Calculated properties

| Crystal | Space group | Theory | Computed band gap Eg [eV] |
|---|---|---|---|
| Co3 Pt12 Rh1 | P4/mmm, #123 | HSE06 | 0.00 |
| C12H12N4 | P21/c | HSE06 | 3.75 |